DFT-r2SCAN gives Mg2 Rh1 Sr1 (Cmcm) a bulk modulus of 41 GPa.

DFT-r2SCAN gives Ca3Mn2Cu2As4 (P-3m1) a bulk modulus of 65 GPa.

DFT-r2SCAN predicts that La2Pd2AsPO2 (P4mm) has a bulk modulus of 94 GPa.

r²SCAN+U predicts that H3 La3 O8 V1 (P2_1/m) has a bulk modulus of 95 GPa.

DFT-r2SCAN gives barium bromapatite (Ba5(PO4)3Br) a bulk modulus of 65 GPa.

DFT-r2SCAN gives Ca2NiPd3 (R-3m) a bulk modulus of 103 GPa.

DFT-r2SCAN gives Ag3 Al4 Y2 Zn1 (P-4m2) a bulk modulus of 90 GPa.

DFT-r2SCAN gives Al2 Hf1 Ir3 (P4/mmm) a bulk modulus of 243 GPa.

DFT-r2SCAN gives Cu2 Pd1 Pt1 Sc4 (R-3m) a bulk modulus of 116 GPa.

DFT-r2SCAN gives simple cubic tin a bulk modulus of 53 GPa. As measured, Sn (β, I41/amd) has a bulk modulus of 58.2 GPa (293 K).

DFT-r2SCAN gives A15 Nb3Pt (Pm-3n) a bulk modulus of 216 GPa.

r²SCAN+rVV10 gives As1 Ba1 Ca1 (I4/mmm) a bulk modulus of 35 GPa.